| formula | space group | functional | surface formation energy [J/m^2] |
|---|---|---|---|
| HgGeSe(001) slab | #11 | r2SCAN+rVV10 | 0.33 |